First-principles data

Sr₂N (strontium subnitride) [R3̄m, #166] was studied in LAK, where its calculated band gap equals 0.00 eV.